HSE06 hybrid DFT run on MgZrNb2O8 (C2), neutral O vacancy (site 2 of 4), 24-atom cell, from the pure elements (remark: doubtful: it includes the strain energy of another functional's geometry) finished: defect formation energy = 5.37 eV
DFT (PBEsol) run on Hf2TiTe6, neutral Te vacancy (next to 3 Hf) in a sheet, 27-atom cell, from the pure elements finished: defect formation energy = 2.60 eV